| compound | symmetry | case | method | remark | ²⁹Si a_iso [MHz] | silicon-29 dipolar hyperfine coupling constant (A∥ − A_iso)/2 [MHz] |
|---|---|---|---|---|---|---|
| β-N4Si3 | #176 | antisite Si on the N sublattice neighboring a N vacancy defect (SiN–VN), charge -3, spin 1/2, on the N site with 3 Si at a mean 1.74 Å and the N site with 3 Si at a mean 1.74 Å, about C1 symmetry, nucleus: Si with 3 N at 1.74 to 1.79 Å and 1 Si at 2.20 Å, 4.74 Å from the atom with the most spin | PBEsol on HSE06 geometries | the isotropic part lacks core polarization | -106 | -4.09 |